CH2CH2I on Mo(110) with 10.7 preadsorbed F atoms per nm², surface cell area 1.12 nm² by optB88-vdW//rev-vdW-DF2 (remark: the same calculation in rev-vdW-DF2 missed its lab check on clean surfaces; the layer rearranges into a higher form than its reference, and a lower one may exist; an adsorbed state may be short-lived; the layer has a lower arrangement that the search missed) => ΔE_form with CH4, HI and H2 gases as the energy reference 0.66 eV
CH2 on the (0001) surface of ruthenium precovered with 5.9 C2H5 species per nm², surface cell area 1.02 nm² by RPBE//rev-vdW-DF2 (remark: the same calculation in rev-vdW-DF2 missed its lab check on clean surfaces; the layer rearranges into a higher form than its reference, and a lower one may exist) => formation energy referenced to gas-phase CH4 and H2 1.57 eV, adsorption energy penalty vs. the clean surface (positive = weaker binding) 0.63 eV
CHCHCCH(O)CH2CH2CCH(ads) on Rh(100) by RPBE//rev-vdW-DF2 (remark: the same calculation in rev-vdW-DF2 missed its lab check) => ΔE_form with CH4, H2O and H2 gases as the energy reference 9.72 eV
CCCH2CH2CO(ads) on Ir(100) by r2SCAN+rVV10//rev-vdW-DF2 (remark: the same calculation in rev-vdW-DF2 missed its lab check) => ΔE_form with CH4, H2O and H2 gases as the energy reference 4.25 eV
Si vacancy near the interface of a SiO2 layer on 4H-SiC(1-100), 3.7 Å into the 4H-SiC from interface 1, at a site bonded to 4 C, Fermi level at the VBM of 4H-SiC, against Si by HSE06 (remark: one site in one model; the defect moves or rebonds away from this site; not checked against measurements) => formation energy (q = +2) 4.21 eV, formation energy (q = +1) 5.41 eV, formation energy (q = 0) 7.38 eV
extra H atom on NiAl(110) (Al/Ni termination) at a pre-existing H coverage of 10.7 nm⁻², surface cell area 0.94 nm² by rev-vdW-DF2 (remark: this method missed its lab check on clean surfaces) => H2(g)-referenced formation energy 0.04 eV, adsorption energy penalty vs. the clean surface (positive = weaker binding) 0.34 eV
O/CoSi2(111) (adatom, Si-terminated surface, preadsorbed N at 9.9 nm⁻²), surface cell area 1.12 nm² by rev-vdW-DF2 (remark: this method missed its lab check on clean surfaces; the surface itself rearranges; an adsorbed state may be short-lived; may include a further rebuilding of the surface) => formation energy referenced to gas-phase H2O and H2 -1.16 eV, adsorption energy penalty vs. the clean surface (positive = weaker binding) -1.04 eV